Formula, Case, Method, Remark, Result
"In-doped SiGe (F-43m, 6.25% of Ge sites substituted, 1.5×10²¹ cm⁻³)", "atomically ordered alloy, neutral dopants on a regular lattice, r2SCAN cell of the dopant-free crystal, SOC off", LAK on r²SCAN geometries, not checked against measurements, Fermi level below the valence band edge (undoped host with as many holes in rigid bands) 0.442 eV; density of states at the Fermi level (undoped host with as many holes in rigid bands) 5.6e+21 per eV per cm³
tantalum-doped 2H-MoS₂ (P63/mmc) at a doping concentration of 2.3×10²¹ cm⁻³ (12.5% of Mo sites), "neutral dopants periodically arranged in the layered bulk, cell fixed to the undoped r2SCAN+rVV10 one, spin-orbit interaction omitted", r²SCAN on r²SCAN+rVV10 geometries, not checked against measurements, Fermi level below the valence band edge (undoped host with as many holes in jellium) 0.700 eV
heavily doped GaAs (F-43m) with 3.12% substitution of As by Si ([Si] = 6.9×10²⁰ cm⁻³), "periodically repeated neutral dopants, lattice constants fixed at the undoped r2SCAN values, no SOC", HSE06 on r²SCAN geometries, not checked against measurements, Fermi level below the valence band edge (undoped host with as many holes in rigid bands) 0.228 eV; density of states at the Fermi level (undoped host with as many holes in rigid bands) 4.7e+21 per eV per cm³
"Si-doped InP (F-43m, 6.25% of P sites substituted, 1.2×10²¹ cm⁻³)", "neutral dopants in a periodic supercell, lattice constants fixed at the undoped r2SCAN+rVV10 values, without SOC", TASK on r²SCAN geometries, not checked against measurements, Fermi level below the valence band edge (undoped host with as many holes in jellium) 0.283 eV
GaAs (F-43m) with Cd on 6.25% of the Ga sites (1.4×10²¹ cm⁻³), "periodic array of neutral dopants, at the undoped r2SCAN lattice, no spin-orbit coupling", r2SCAN, not checked against measurements, Fermi level below the valence band edge 0.308 eV; Fermi level below the conduction band edge 1.193 eV
GaAs (F-43m) with Ge on 3.12% of the As sites (6.9×10²⁰ cm⁻³), "periodic array of neutral dopants, at the undoped r2SCAN lattice, no spin-orbit coupling", HSE06 on r²SCAN geometries, not checked against measurements, Fermi level below the valence band edge (undoped host with as many holes in jellium) 0.232 eV
hexagonal 2H-MoS₂ (P63/mmc) with Mo sites 2% occupied by V (3.7×10²⁰ dopants/cm³), "neutral dopants periodically arranged in the layered bulk, cell fixed to the undoped r2SCAN+rVV10 one, spin-orbit interaction omitted", LAK on r²SCAN+rVV10 geometries, not checked against measurements, Fermi level below the valence band edge (undoped host with as many holes in jellium) 0.243 eV
"4H-SiC:B (P63mc, [B] = 1.0×10²¹ cm⁻³, 2.08% of C sites)", "periodically repeated neutral dopants, k site coordinated by 4 Si, r2SCAN lattice constants of the pristine host, site symmetry 3m, no SOC", LAK on r²SCAN geometries, "not checked against measurements; another form is close in energy, and other methods may prefer it", Fermi level below the valence band edge (undoped host with as many holes in jellium) 0.165 eV
2H-WSe₂ (P63/mmc) with a substitutional Nb_W density of 6.7×10²⁰ cm⁻³ (4.17% of the W sublattice), "neutral dopants periodically arranged in the layered bulk, cell fixed to the undoped r2SCAN+rVV10 one, spin-orbit interaction omitted", LAK on r²SCAN+rVV10 geometries, not checked against measurements; the sampled k-points may miss some valleys, Fermi level below the valence band edge (undoped host with as many holes in jellium) 0.302 eV
Ge (Fd-3m) with B on 3.12% of the Ge sites (1.4×10²¹ cm⁻³), "periodic array of neutral dopants, at the undoped r2SCAN lattice, no spin-orbit coupling, conduction band edge taken at L", LAK on r²SCAN geometries, not checked against measurements, Fermi level below the valence band edge 0.475 eV; Fermi level below the conduction band edge 1.162 eV
GaN (P63mc) with Be on 2.78% of the Ga sites (1.2×10²¹ cm⁻³), "periodic array of neutral dopants, at the undoped r2SCAN lattice, no spin-orbit coupling", r2SCAN, not checked against measurements, Fermi level below the valence band edge (undoped host with as many holes in rigid bands) 0.160 eV; density of states at the Fermi level (undoped host with as many holes in rigid bands) 1.2e+22 per eV per cm³
"SiC (polytype 3C, space group F-43m, dopant B, Si-site dopant occupancy 3.7%, concentration 1.8×10²¹ cm⁻³)", "periodically repeated neutral dopants, lattice constants fixed at the undoped r2SCAN values, no SOC", TASK on r²SCAN geometries, not checked against measurements, Fermi level below the valence band edge (undoped host with as many holes in jellium) 0.187 eV
P63mc 4H-SiC with 1.56% substitution of Si by Al (7.6×10²⁰ cm⁻³), "ordered array of neutral impurities on hexagonal (h) sites, 4 nearest-neighbor C, pure host's r2SCAN lattice, local symmetry 3m, spin-orbit coupling neglected", TASK on r²SCAN geometries, "not checked against measurements; another form is close in energy, and other methods may prefer it", Fermi level below the valence band edge 0.124 eV; Fermi level below the conduction band edge 3.056 eV
"Ga-doped Si₃Ge (P-4m2, 2.08% of Ge sites substituted, 2.5×10²⁰ cm⁻³)", "atomically ordered alloy, neutral dopants on a regular lattice, r2SCAN cell of the dopant-free crystal, SOC off", LAK on r²SCAN geometries, not checked against measurements, Fermi level below the valence band edge (undoped host with as many holes in rigid bands) 0.143 eV; density of states at the Fermi level (undoped host with as many holes in rigid bands) 2.9e+21 per eV per cm³
heavily doped SiGe (F-43m) with 3.12% substitution of Si by In ([In] = 7.3×10²⁰ cm⁻³), "atomically ordered alloy, neutral dopants on a regular lattice, r2SCAN cell of the dopant-free crystal, SOC off", HSE06 on r²SCAN geometries, not checked against measurements, Fermi level below the valence band edge 0.270 eV; Fermi level below the conduction band edge 1.220 eV
2H-WS₂ (P63/mmc) with a substitutional As_S density of 5.7×10²⁰ cm⁻³ (1.56% of the S sublattice), "neutral dopants periodically arranged in the layered bulk, cell fixed to the undoped r2SCAN+rVV10 one, spin-orbit interaction omitted", LAK on r²SCAN+rVV10 geometries, not checked against measurements, Fermi level below the valence band edge (undoped host with as many holes in rigid bands) 0.368 eV; density of states at the Fermi level (undoped host with as many holes in rigid bands) 2.6e+21 per eV per cm³